Simulation summary

At the r2SCAN level, La4Si3 (C2/c) (remark: the magnetic order is undecided) shows a total magnetic moment per atom of 0.40 μB/atom.
At the HSE06 level, YSbSiO6 (P312) shows a calculated energy band gap of 5.91 eV.